First-principles data

Q: What does DFT-r2SCAN give for Pt4SbSe3 (P-42m, No. 111)?
A: The formation energy is -0.23 eV/atom.

Task: estimate the LAK result for CaBe2P2 (P-3m1, No. 164).
Answer: formation energy -0.81 eV/atom

Q: What does DFT-r2SCAN give for SrZnSbH (P4/nmm)?
A: The formation energy is -0.66 eV/atom.

Task: estimate the DFT-r2SCAN result for Si2O3F2 (Fdd2, No. 43).
Answer: formation energy -3.14 eV/atom

Task: estimate the DFT-r2SCAN result for α-FeSO4.
Answer: formation energy -1.47 eV/atom
Measurements on it find a formation enthalpy of -928.85 kJ/mol (298 K).

Q: What does DFT-r2SCAN give for LiPt2Cu (Cmmm)?
A: The formation energy is -0.38 eV/atom.

Q: What does DFT-r2SCAN give for Tl2Nb3Se6 (R32)?
A: The formation energy is -0.94 eV/atom.

Q: What does DFT-r2SCAN give for elpasolite Cs2NaScF6?
A: The formation energy is -3.59 eV/atom.